DFT results

- perovskite BaZrO3 with 2 Na for Ba and 1 O vacancy in 8 formula units, lowest arrangement found, stress-free, space group Pmm2: r²SCAN+rVV10 (remark: not checked against measurements) average length of the bonds to barium 2.906 Å, shortest nearest-neighbour bond length at Ba sites 2.781 Å, effective coordination number of Ba 11.0, maximum Ba displacement from the ideal position 0.11 Å, average length of the bonds to sodium 2.701 Å, shortest nearest-neighbour bond length at Na sites 2.528 Å
- (110)-oriented BaTiO3/BaZrO3 perovskite superlattice, 2 and 2 cation planes in turn, stress-free, space group Pma2: r²SCAN+rVV10 (remark: not checked against measurements) average length of the bonds to barium 2.896 Å, shortest nearest-neighbour bond length at Ba sites 2.766 Å, effective coordination number of Ba 11.8, maximum Ba displacement from the ideal position 0.12 Å, average length of the bonds to titanium 1.945 Å, shortest nearest-neighbour bond length at Ti sites 1.814 Å
- BaTiO3 (perovskite, 8 f.u.) with 1 Zn-for-Ti and 2 Nb-for-Ti substitutions, lowest arrangement found, stress-free, space group Cm: r²SCAN+rVV10 (remark: not checked against measurements) average length of the bonds to barium 2.852 Å, shortest nearest-neighbour bond length at Ba sites 2.737 Å, effective coordination number of Ba 11.9, maximum Ba displacement from the ideal position 0.14 Å, average length of the bonds to zinc 2.120 Å, shortest nearest-neighbour bond length at Zn sites 2.101 Å
- t-Hf0.5Zr0.5O2:Ba (P42/nmc) with 3.12% Ba on the cation sublattice and 1.56% charge-compensating V_O on the O sublattice, clamped to the polar phase's (001) plane at +3% biaxial strain, in its own lowest orientation, one quasi-random Zr16Hf15BaO63 cell: r²SCAN+rVV10 (remark: the tetragonal cell is distorted, and is tetragonal only on average) average bond distance of Ba to its bonded neighbors 2.643 Å
- rock-salt SrO with 8 Ba for Sr in 16 formula units, one quasi-random cell, stress-free, space group P1: r²SCAN+rVV10 (remark: not checked against measurements) average length of the bonds to barium 2.709 Å, shortest nearest-neighbour bond length at Ba sites 2.647 Å, effective coordination number of Ba 5.9, maximum Ba displacement from the ideal position 0.06 Å, average length of the bonds to strontium 2.624 Å, shortest nearest-neighbour bond length at Sr sites 2.569 Å